DFT results

A two-dimensional crystal of Sb2Se3 was studied in LDA, where its IP equals 5.2 eV.
Within HSE06@PBE, a two-dimensional crystal of W3S5Te in Cm, monoclinic (1-layer-thick film) (remark: doubtful) is found to have an IP of 5.3 eV.